Computed values

one Pb atom on suspended single-layer 1H-WSe$_{2}$ with a pair of neighbouring V_Se in the upper face (at the site where it settles coming from above, 79 atoms per repeat unit of the sheet) was studied in r2SCAN+rVV10, where its HOMO energy relative to the vacuum level on the atom's side equals -4.87 eV and its LUMO energy relative to the vacuum level on the atom's side equals -4.38 eV.